First-principles data

(CH3)3CNH2 adsorbed on Rh(111) precovered with 1.3 hfac per nm², 1.57 nm² cell, hfac: hexafluoroacetylacetonate by optB88-vdW//rev-vdW-DF2 (remark: the same calculation in rev-vdW-DF2 missed its lab check on clean surfaces) -> adsorption energy (negative if bound) -2.00 eV
ZnS in the flat-layer P6_3/mmc-type hexagonal structure (planarity imposed), 41.7% of cation sites occupied by Cd, stress-free, Zn₂₈Cd₂₀S₄₈ SQS supercell, one configuration by r2SCAN+rVV10 -> mean Bader charge of Zn 1.00 e, mean Bader charge of Cd 0.98 e, mean Bader charge of S -0.99 e